MnIr8 (I4/mmm)
functional: optPBE-vdW
density of states N(E) averaged over approximately EF ± 0.4 eV: 0.888 states/eV per atom
DOS spin polarization near EF: 5.94 %
highest spin moment of any atom: 2.036 μB

Nb3AuN (R-3m), aluminum incorporated on the gold sublattice (Al_Au), 1 in every 7 substituted
functional: PBEsol
density of states N(E) averaged over approximately EF ± 0.4 eV: 0.771 states/eV per atom

La3InO3 (C2/m), neutral carbon interstitial (C_i), 28-site supercell
functional: vdW-DF
remark: doubtful
density of states N(E) averaged over approximately EF ± 0.4 eV: 0.285 states/eV per atom

InGa3AlSb5 (010) (Cm), 6.6-Å-thick slab
functional: r2SCAN
calculated band gap: 0.35 eV